Compound & Space group & System & Functional & Remark & Result \\
\hline
IrAl & Pm-3m & Co migration by the vacancy mechanism, on Ir's site, paired with a vacancy of Ir & DFT-r2SCAN & this method missed its lab check; the ideal crystal is unstable in this method; may not be converged with the cell's size; an upper bound & E_a for diffusion at constant c_v 5.06 eV \\
A-La2O3 & - & Ge(La)-Ge(La) pair, in its lowest form at each charge & DFT-HSE06 & not checked against measurements & relaxation volume ΔV_rel of the 0 charge state -3.8 Å^3; strain derivative of the formation energy in charge state 0 under tensile biaxial strain in the (001) plane 292 meV/%; dE_f/dε for uniaxial stress ∥ [100] (ε > 0 in tension, q = 0, min. over orientations) 20 meV/%; rate of change of the formation energy with uniaxial-stress tensile strain along [100], q = 0, highest value over orientations 64 meV/% \\
interstitial H in amorphous In-Ga-Sn-Zn oxide (In:Ga:Sn:Zn = 2:1:1:2) & - & mean over sites & HISS & a learned potential made the glass; not checked against measurements & lowest barrier for a single proton hop to another O in the +1 charge state 0.83 eV \\
Au-segregated Mo(110)/TiN(001) coincidence interface & - & substituting on the most open Mo site, one solute atom per 0.84 nm², matched at 12:10 surface cells, rotated by 26.2°, TiN strained by -1.9% and -4.1% & DFT-r2SCAN & not checked against measurements; an idealized interface, with no sites tried inside the TiN & E_seg vs. substitutional solute in bulk Mo (E_seg < 0: segregation favored) -0.95 eV \\
InGaZnO4 (amorphous, quench rate = 3 K/ps) & - & hydroxyl's O at interstitial H (charge +1) & LAK on r²SCAN geometries & such values missed their lab check; a learned potential made the glass; some sites include a lasting rearrangement of the glass & site-averaged magnitude of C_Q for ¹⁷O (33 sites) 5.54 MHz; ¹⁷O C_Q magnitude (min of 33 sites) 3.10 MHz; highest absolute value of C_Q(¹⁷O) across 33 sites 7.45 MHz; ¹⁷O NQCC (C_Q) magnitude scatter (1σ, N = 33 sites) 1.03 MHz; mean ¹⁷O abs(C_Q), 3 sites bonded to 2 In 6.07 MHz; mean magnitude of the ¹⁷O quadrupolar coupling constant C_Q over the 5 sites coordinated by 2 In and 1 Zn 5.96 MHz \\
layered hexagonal (held flat) AlN with In on 12.5% of the cation sites and La on 12.5% of the cation sites & - & stress-free, one quasi-random Al36In6La6N48 cell & r²SCAN+rVV10 & not checked against measurements & total energy relative to the wurtzite structure 306.6 meV per formula unit \\
layered hexagonal (held flat) Zn0.67Mg0.33O with uncompensated vacancies on 4.17% of the O sites & - & stress-free, one quasi-random Zn32Mg16O46 cell & HSE06 on r²SCAN+rVV10 geometries & not checked against measurements & E_VBM − E_VBM(wurtzite), aligned at the anions 0.90 eV; ΔCBM vs. wurtzite, anion alignment 0.14 eV \\
Langmuir–Hinshelwood step Ti(CH3)Cl3* + Al* → Ti(CH3)Cl2* + AlCl* on Al-precovered (17.1 Al per nm²), Al-terminated Al3Ti(110) & - & 1.4 nm² cell & harmonic transition-state theory on RPBE//rev-vdW-DF2 & the surface itself rearranges; the layer rearranges into a higher form than its reference, and a lower one may exist; the program warned about an electronic state; the barrier may be too low, as DFT didn't follow the whole path; DFT didn't follow the whole path; may be too fast, as any rise to the separated fragments isn't counted & common logarithm of the rate constant of the forward reaction in s⁻¹ per site, at 200 °C and unit coverages 13.0; common logarithm of the rate constant of the forward reaction in s⁻¹ per site, at 300 °C and unit coverages 13.1; common logarithm of the rate constant of the forward reaction in s⁻¹ per site, at 400 °C and unit coverages 13.1 \\
interfacial P in the Cu(111)/TaN(111) coincidence cell (rocksalt TaN terminated by Ta) & - & most stable site, one solute atom per 0.72 nm², matched at 13:9 surface cells, rotated by 13.9°, TaN strained by -2.3% and -2.3% & DFT-r2SCAN & an idealized interface, with no sites tried inside the TaN; the partner has distorted & shortest P-Cu distance from the solute 2.25 Å; shortest P-Ta distance from the solute 2.41 Å; net Bader charge of the P solute -0.69 e; Voronoi polyhedral volume of the P solute atom 10.6 Å^3 \\
surface reaction CH3OH_ads → CH3_ads + OH_ads at the Co/Si-terminated (110) surface of CoSi2 & - & - & optB88-vdW//rev-vdW-DF2 & the same calculation in rev-vdW-DF2 missed its lab check & E_TS − E_IS, with the adsorbed reactant as initial state 1.13 eV; E_TS relative to the gas-phase reactant 0.42 eV \\
reaction CH3F* → CH3* + F* on Al-terminated D023-ZrAl3(110) & - & - & harmonic transition-state theory on optB88-vdW//rev-vdW-DF2 & the same calculation in rev-vdW-DF2 missed its lab check on barriers & log10 of the forward rate coefficient in s⁻¹ at 200 °C 9.2; log10 of the forward rate coefficient in s⁻¹ at 300 °C 9.9; log10 of the forward rate coefficient in s⁻¹ at 400 °C 10.4; log10 k_b (s⁻¹ per site, unit coverages) at 300 °C -12.2; common logarithm of the reaction probability per molecule striking the surface from the gas at 300 °C -2.2 \\
zinc-blende GeSi & F-43m & Hg(Si) center, an ordered alloy, charge -1, spin 1/2, about Cs symmetry, nucleus: Ge with 4 Si at 2.39 to 2.40 Å, 3.82 Å from the atom with the most spin & r²SCAN on HSE06 geometries & sensitive to the k-mesh & net unpaired spin inside the atomic Voronoi polyhedron 0.028 electrons \\
cubic diamond (C) & - & Ge(C)-Mg(C) pair, net spin 1 μB at charge +1 and 0 μB at charge 0 & HISS & it has rearranged away from the named sites; such values missed their lab check & PL FWHM (0 K, electron capture, initial charge +1) 0.34 eV; emission FWHM at 0 K for hole capture in charge state 0 0.19 eV \\
zircon-type O4SiZr & - & B(O) center & G₀W₀@r²SCAN + r²SCAN relaxation energies & the carriers may be the host's own; a charge may not be stable; the host's gap may be too narrow; not converged with the cell's size; not checked against measurements & trap level E_t − E_v (-2/-3) 6.23 eV \\
Al(CH3)ClI* → Al(CH3)I* + Cl* on Al/Cu-terminated η2-CuAl(001) (axes b < c < a) & - & - & optB88-vdW//rev-vdW-DF2 & this method puts whole depositions too far uphill & ΔE_r (each adsorbed species calculated separately) 0.18 eV \\
a-InGaZnO (In:Ga:Zn = 1:3:2) & - & 96 O atoms, defect-free, quenched sample 6 & HSE06 on r²SCAN geometries & such values missed their lab check; a learned potential made the glass & mean absolute ¹⁷O quadrupolar coupling constant C_Q over all sites 4.30 MHz; mean abs(C_Q) of ¹⁷O (59 sites, O–metal CN = 3) 5.10 MHz; mean abs(C_Q) of ¹⁷O (37 sites, O–metal CN = 4) 3.03 MHz \\